At the r2SCAN+rVV10 level, AlOsMnTi(100) surface [F-43m, no. 216] shows a surface energy of 2.55 J/m2. According to r²SCAN, Al2CoCr(102) surface [P4/mmm, no. 123] has a work function of 4.65 eV. At the diffusion Monte Carlo on cohesion (with LDA's fixed nodes, against r2SCAN+rVV10) level, Zr2P4O11F6 [P2_1/m, no. 11] shows a correction by diffusion Monte Carlo to the cohesive energy of -0.01 eV per atom. According to r²SCAN, Fe6Al9Ge [P4mm] has a shear modulus of 104 GPa and a Young's modulus of 242 GPa. At the r²SCAN level, HfIn2O5 [P-1, no. 2] shows an energy of formation of -2.48 eV/atom. According to r2SCAN+U, ZrNi2O5 [P2_1/c, no. 14] (remark: the magnetic order is undecided) has a largest atomic moment of 1.22 μB, a magnetisation of 0.28 T, a size of the spin polarisation at Fermi level of 100 % and a lead of parallel spins over the best other order of 0.0 meV per magnetic atom. At the r2SCAN+rVV10 level, Sn2PO4F [P2_1/c, no. 14] shows an energy of formation of -2.11 eV/atom. According to r2SCAN+rVV10, arsenic monofluoride [Cmce, no. 64] has an energy of formation of -1.30 eV/atom. According to r2SCAN+U, VMg5O6 [C2/m, no. 12] has a shear modulus of 129 GPa and a Young's modulus of 310 GPa. According to r²SCAN, rock-salt CaS [Fm-3m] has a shear modulus of 43 GPa and a Young's modulus of 105 GPa. At the r²SCAN level, Sr3O6S [C2/m, no. 12] shows an energy of formation of -2.59 eV/atom. At the r²SCAN level, In2CoLa6 [I4/mmm, no. 139] shows an energy of formation of -0.36 eV/atom.